DFT results

When Ti_Ge in α-quartz GeO2 (No. 152) (charge +1, spin 1/2, about C1 symmetry, nucleus: Ge with 4 O at 1.73 to 1.76 Å, 4.36 Å from the atom with the most spin) is calculated with r²SCAN on HSE06 geometries (remark: a lower, rearranged state exists), the ⁷³Ge quadrupolar coupling constant is -15.6 MHz and the atomic spin population (Voronoi partitioning) is -0.001 electrons.